trigonal lutetium fluoride in P-3m1, biaxially strained by -1.2% in the (0001) plane
functional: DFT (PBE)
strain normal to the (0001) plane: 0.206 %